First-principles data

1. orthorhombic PtFe₂CrZr₈ (C222, #21): DFT-PBEsol average nearest-neighbor distance around Cr (CN = 10) 2.726 angstrom